DFT results

When MoOCl4(ads) on B-precovered Mo(110) with an B areal density of 23.2 × 10^14 cm⁻² (1.12 nm² cell) is calculated with optB88-vdW//rev-vdW-DF2 (remark: the same calculation in rev-vdW-DF2 missed its lab check on clean surfaces; an adsorbed state may be short-lived; it may split as it lands; it binds differently on the clean surface), the change in adsorbate binding energy from the clean surface (positive = weakened, negative = strengthened) is 3.86 eV.

When cyclo-[C(C(CH2)(CH3))CHCHC(CH3)CHCH] on Ru(10-15) is calculated with RPBE//rev-vdW-DF2 (remark: the same calculation in rev-vdW-DF2 missed its lab check), the surface binding energy of the adsorbate, Eb (negative if bound) is -1.70 eV and the E_f (vs. CH4(g), H2(g)) is 9.55 eV.

We ran HSE06 hybrid DFT on O in an interstitial position in GaN (net spin 1 μB at charge +1 and 0 μB at charge 0) (remark: the same atoms are lower as another defect) and found that its configuration-coordinate difference ΔQ between the q = +1 and q = 0 equilibrium geometries is 3.56 amu^½ Å and its maximum ionic displacement between the +1 and 0 charge states is 0.41 angstrom.

We ran transition-state theory on PBE0-D3(BJ) with Lindemann falloff on the gas-phase reaction Zn(C2H5)(dmap) → ZnH(C2H5) + CH3N(CH3)CH2C(CH3)O (dmap: 1-dimethylamino-2-propoxide) (remark: the same calculation in ωB97M-V missed its lab check on main-group rates; the saddle lies below the separated products) and found that its log10 of the rate constant in s⁻¹ at 300 °C in 100 Pa of N2 is 0.4.

When LuNiGa2 [Cmcm] (r2SCAN structure, axes a < c < b) is calculated with LAK + Boltzmann transport with a constant relaxation time (remark: the same calculation in r2SCAN missed its lab check on Hall coefficients for a constant mean free path), the weak-field ordinary Hall coefficient at 295 K with the magnetic field along the a axis is 1.25 ×10⁻¹⁰ m³/C, the initial slope dρ_H/dB of the ordinary Hall resistivity for B ∥ b at 295 K (negative if electron-like) is 4.96 ×10⁻¹⁰ m³/C, the ordinary weak-field Hall coefficient at 295 K with the field along the c axis (negative for electron-like carriers) is 3.71 ×10⁻¹⁰ m³/C and the orientationally averaged weak-field ordinary Hall coefficient at 295 K is 3.31 ×10⁻¹⁰ m³/C.

When tetragonal HfO2 (P42/nmc) (clamped to the polar phase's (101) plane at +2% biaxial strain, in its own lowest orientation) is calculated with r2SCAN+rVV10 (remark: not checked against measurements; the tetragonal cell is distorted, and is tetragonal only on average), the mean electronic dielectric constant is 4.72.

We ran ωB97M-V/SMD//B3LYP-D4 with no outer waters on [Cu(C5H5N)(H2O)4]²⁺ in aqueous solution (square pyramidal, doublet, ligand bound by 1 ring N; ligand, in any protonation state: pyridine) and found that its IAO partial charge of Cu is 1.44 e, its intrinsic atomic orbital charge on the pyridine ligand is 0.19 e, its average intrinsic atomic orbital (IAO) charge per coordinated water molecule is 0.09 e, its intrinsic atomic orbital (IAO) charge of the most positive hydrogen is 0.444 e and its spin population at the Cu center is 0.75.

When gaseous ZrBr⁺ (triplet, cation of: zirconium monobromide) is calculated with ωB97M-V//ωB97X-D3(BJ) (remark: the singlet is spin-contaminated, so the true gap is probably about twice this), the triplet-to-singlet electronic energy change is 0.16 eV.

We ran PBEsol on HSE06 geometries on an O vacancy with added 2 H (charge +4; 2.1 Å into the amorphous In2O3 from the interface; nearest its centre are O at 0.9 Å, In at 1.8 Å and O at 1.9 Å) in a stack of amorphous HfO2 on amorphous In2O3 (remark: atoms' shifts narrowly missed their lab check; one small model of the interface; the passivant doesn't stay bonded at the defect) and found that its defect-induced initial-state O 1s CLS of a single atom at 5.7 Å from the centre of the defect is 0.60 eV.

We ran r2SCAN meta-GGA on S replacing O in sapphire (Al2O3) (net spin 0 μB at charge +4 and 1 μB at charge +3) (remark: it has rearranged away from the named sites; one charge is never the lowest (negative U); an unsure charge correction) and found that its configuration-coordinate difference ΔQ between the q = +4 and q = +3 equilibrium geometries is 3.16 amu^½ Å and its maximum ionic displacement between the +4 and +3 charge states is 0.39 angstrom.

When the reaction HI* → H* + I* on Al-terminated θ-CuAl2(001) precovered with 10.9 F per nm² (1.46 nm² cell) is calculated with r2SCAN+rVV10//rev-vdW-DF2 (remark: the same calculation in rev-vdW-DF2 missed its lab check on clean surfaces' barriers; the layer has a lower arrangement that the search missed; the surface itself rearranges; counts from the reactant's rearranged layer; the top may be too high, as its layer is in a higher form than the reactant's; the search may have missed a lower arrangement of the layer; may include a further rebuilding of the surface; any barrier to entering the layer is left out; only an estimate, as no saddle converged; the top lies below the separated reactants or products), the transition-state level on the energy profile, with the gas-phase reactant as zero is -0.30 eV.

When CH3N(CH)CCH2* → CH3N(CH)CCH* + H* on Al/Co-terminated CoAl(110) is calculated with rev-vdW-DF2, the carbon-hydrogen distance in the activated complex (bond being broken) is 1.60 angstrom, the imaginary frequency of the transition state (magnitude, rigid slab) is 726 cm^-1, the net Bader charge on the adsorbate in the activated complex is -1.41 e and the zero-point energy contribution to the forward activation barrier is -0.13 eV.

When an In atom (bonded to 6 O at 2.15 to 2.27 Å) in low-density amorphous structure of InGaZnO4 at 4.75 grams per cubic centimetre (defect-free, quenched sample 1) is calculated with r2SCAN with semicore states (remark: such values missed their lab check, which had only other elements; a learned potential made the glass), the C_Q(¹¹⁵In) is 179 MHz.

We ran B3LYP-D4/C-PCM with no outer waters on [Zn(NH3)6]²⁺ in aqueous solution (octahedral, singlet) and found that its d(Zn–NH3) is 2.219 angstrom.

We ran ωB97X-D3(BJ) on gaseous AlMe(dmae) (name: (2-dimethylaminoethoxo)(methyl)aluminium) and found that its net Hirshfeld charge on the Al atom is 0.25 e, its Hirshfeld charge on the CH₃ ligand is -0.23 e, its Hirshfeld charge on the 2-dimethylaminoethoxo ligand is -0.03 e, its Hirshfeld atomic spin population of aluminum is 0.76, its Hirshfeld spin on the Me ligand is 0.11 and its Hirshfeld spin population on the 2-dimethylaminoethoxo ligand is 0.13.

We ran ωB97M-V//ωB97X-D3(BJ) on gaseous AlMe2Br (name: bromodimethylaluminium) and found that its energy change of the cation on relaxation from the neutral geometry is -0.50 eV.

When a C atom (in C3H9Si; bonded to 3 H and Si; one of 3 alike) of the adsorbed product of the step O-H* + SiMe3(NMe2) → O-SiMe3* + HNMe2 on O-terminated TiN(111) (1 ML of O on the sites of the next N layer, with H on one third of the O atoms) (coverage 1.08 per nm²) is calculated with PBEsol ΔSCF on r2SCAN+rVV10 geometries (remark: its lab check passed, but had no case like this; an idealized termination; the product may have lower forms; the hole is probably overscreened in this small cell), the C 1s XPS peak position on a Fermi-referenced binding-energy scale calibrated with one measured line is 284.43 eV.

We ran r2SCAN molecular dynamics on one impact of a neutral 15 eV Ar atom on Br-terminated Si(100)-(2×1) (one Br per dimer atom) (incident along the normal, on a line that passes 0.93 Å from Br 2.1 Å above the top and 0.70 Å from Si at the top, slab at 0 K, depths below the host's highest atom, negative above it) (remark: one trajectory, not a mean) and found that its potential energy change at 51 fs is 1.63 eV, its potential energy change at 63.3 fs is 1.97 eV, its potential energy change at 76 fs is 3.49 eV, its potential energy change at 90.4 fs is 5.59 eV, its potential energy change at 123.4 fs is 5.40 eV and its potential energy change at 138.4 fs is 6.61 eV.

When Si→Ru substitution (Si in place of Ru) at the Σ3 (111)[1-10] symmetric tilt GB in CsCl-structure RuAl (one solute atom per 0.62 nm²) is calculated with r2SCAN meta-GGA (remark: not checked against measurements; the fracture surfaces are metastable), the free-surface minus interface segregation energy per solute atom (Rice-Wang, negative = embrittling), with the most stable site on either fracture surface is -0.91 eV, the change in the Griffith work of interfacial separation due to the solute (most stable site on either fracture surface) is -0.24 J m⁻² and the ΔE_seg,surf vs substitutional site in bulk RuAl, most stable site on either fracture surface, negative if bound is -2.29 eV.

We ran ωB97X-D3(BJ) on gaseous Zn(allyl)⁺ (singlet, cation of: (allyl)zinc) and found that its center-to-ligand d_min(Zn–C) is 2.068 angstrom and its maximum Zn–C distance (central atom to ligand) is 3.799 angstrom.

We ran rev-vdW-DF2 on Co-for-Pd substitution in suspended single-layer penta-PdSe2 (remark: its spin or shape changed in this method; such values missed their lab check) and found that its donor level (0/+) above Ev is -0.34 eV, its donor level (0/+) below Ec is 1.73 eV and its (+1/0) charge transition level relative to the vacuum level is -5.94 eV.

When a Zn atom (bonded to 4 O; 3.95 Å from the defect) at an O vacancy holding two H (charge +2; as one H on metal and a hydroxyl; the missing O was bonded to 3 In and 1 Ga; nearest metals Ga at 1.8 Å, In at 2.3 Å, In at 2.3 Å, In at 2.3 Å and In at 3.5 Å) in amorphous In-Ga-Zn-O (In:Ga:Zn = 5:1:3) is calculated with LAK on r2SCAN geometries (remark: such values missed their lab check; a learned potential made the glass), the ⁶⁷Zn NQCC (C_Q) is 23.2 MHz.

When an extra Al atom in amorphous Si4O5N2 (charge 0, mean over cells) is calculated with PBEsol on r2SCAN geometries (remark: not checked against measurements; a learned potential made the glass; charge or spin leaves the guest in some cells; a lower path may be missing), the energy barrier to migrate 10 Å from the most stable site is 3.24 eV.

When slip by 1/3[-12-10] on (10-10) in BeO [P63mc] (between atomic planes 1.51 Å apart, under 3% compressive strain along the plane's normal, counting the work against that constant stress) is calculated with LDA on r2SCAN geometries (remark: not checked against measurements), the unstable stacking energy, atoms relaxed only perpendicular to the fault plane is 3108 mJ/m².